Computed values

tetragonal zirconia, point defect Ni(Zr), growth conditions chosen to minimise the dopant's formation energy, chemical potentials of -1.31 eV (Ni) and -8.96 eV (Zr) referenced to the elements by r2SCAN with HSE06 band edges (remark: not checked against measurements) -> formation energy with Fermi level at valence band top (charge -1) 4.41 eV, formation energy with Fermi level at valence band top (charge -2) 6.73 eV, formation energy with Fermi level at valence band top (charge -3) 11.56 eV, formation energy with Fermi level at valence band top (charge -4) 16.75 eV, formation energy with Fermi level in mid gap 1.02 eV
4H-silicon carbide (No. 186), point defect Er(Si), at the 2a site, 4-fold coordinated by carbon (mean distance 1.88 Å), erbium and silicon chemical potentials of 0 and 0 eV with respect to their elemental values by r2SCAN with HSE06 band edges (remark: not converged with the cell's size; the guest's 4f shell is frozen; not checked against measurements) -> formation energy with Fermi level at valence band top (charge +1) 3.39 eV, formation energy with Fermi level at valence band top (charge 0) 3.88 eV, formation energy with Fermi level at valence band top (charge -1) 4.79 eV, formation energy with Fermi level in mid gap 3.22 eV
α-tin monoxide (No. 129), point defect Cr(i), best-case growth conditions for incorporation, μ_Cr = -1.87 eV with the elemental standard state as zero by r2SCAN+rVV10 with HSE06 band edges (remark: an unsure finite-size correction; a lower state may be missing; not checked against measurements) -> formation energy with Fermi level at valence band top (charge +1) 3.27 eV, formation energy with Fermi level at valence band top (charge 0) 3.54 eV, formation energy with Fermi level at valence band top (charge -1) 4.23 eV, formation energy with Fermi level in mid gap 3.41 eV
rhombohedral lithium niobate (No. 161), point defect Na(i), best-case growth conditions for incorporation, μ_Na = -1.46 eV with the elemental standard state as zero by r2SCAN with HSE06 band edges (remark: a lower state may be missing; the guest may have taken a host atom's site; not checked against measurements) -> formation energy with Fermi level at valence band top (charge +1) -2.76 eV, formation energy with Fermi level in mid gap -0.24 eV